* AuCu₂GeTe₄ [I4̄2m], neutral vacant copper site (Va_Cu), periodic cell with 32 atoms: r2SCAN+SOC density of states within about 0.4 eV of the Fermi energy 0.477 states/eV per atom
* NbWSSe₃ [Pmn2₁], sulfur-site chlorine (Cl_S), 1 of 4 replaced: GFN1-xTB (tight binding) density of states within about 0.4 eV of the Fermi energy 0.522 states/eV per atom
* NiAs-type palladium monotelluride, neutral vacant palladium site (Va_Pd), periodic cell with 32 atoms: PBEsol density of states within about 0.4 eV of the Fermi energy 0.514 states/eV per atom
* Ca2Ni3As4 [P4mm], Ge substituting for As (5-fold site), 1 in 16: r2SCAN+SOC density of states within about 0.4 eV of the Fermi energy 0.507 states/eV per atom
* Ta₄AlS₈ [F4̄3m]: HSE06 density of states within about 0.4 eV of the Fermi energy 0.378 states/eV per atom
* Ti₁₆FeCo₁₅ [Fm3̄m]: r2SCAN+rVV10 density of states within about 0.4 eV of the Fermi energy 0.599 states/eV per atom, spin polarisation of the electronic states near the Fermi level 62.45 %, largest on-site spin moment 1.428 μB
* Y₂Ni₃MnGe₄ [C222], nickel-site iron (Fe_Ni) (4-fold site), 1 of 9 replaced: r2SCAN+rVV10 (remark: not the ground state) density of states within about 0.4 eV of the Fermi energy 0.470 states/eV per atom, spin polarisation of the electronic states near the Fermi level -7.50 %, total spin moment m_s of the cell 13.49 μB, largest on-site spin moment 3.692 μB
* CrAl [P4/nmm]: HSE06 density of states within about 0.4 eV of the Fermi energy 0.317 states/eV per atom